Simulation summary

* TaB₂ (0001) on W₂C (010): r²SCAN+rVV10 work per unit area to separate the interface into two free surfaces 5.68 J m⁻², minimum atom–atom distance between film and substrate 2.16 Å, contact potential difference V_CPD 0.17 eV
* PtSi (101) on Zr₅Al₃C (0001): r²SCAN+rVV10 work per unit area to separate the interface into two free surfaces 3.52 J m⁻², minimum atom–atom distance between film and substrate 2.42 Å, contact potential difference V_CPD 0.84 eV